First-principles data

clean hexagonal La2O3(0001), F atom (bonded to Mo, and to 2 La of the surface; one of 2 alike) of intact adsorbed MoF6, adsorbed at a surface density of 0.83 × 10¹⁴ per cm²
functional: HSE06 ΔSCF on r²SCAN+rVV10 geometries
remark: not checked against measurements; partly dissociated, with a bond stretched by over 18%; at best metastable, as a reacted form is lower; a bond of the surface opens; a little less sure, as it converged slowly
core-level F 1s binding-energy shift (relative to F bonded to Mo in gaseous MoF6): -4.10 eV

hydroxylated monoclinic HfO2(001), with 7.6 bridging OH per nm², F atom (in C4HF6; bonded to C; F-C 1.30 Å; one of 2 alike) of reacted hexafluorobutadiene (turned into C4HF6 (with H from the slab, on Hf and O)), coverage 0.95 per nm²
functional: PBEsol ΔSCF on r²SCAN+rVV10 geometries
remark: not checked against measurements; other products may be lower
core-level F 1s binding-energy shift (relative to F bonded to C in gaseous C4F6, F-C 1.31 Å): -0.68 eV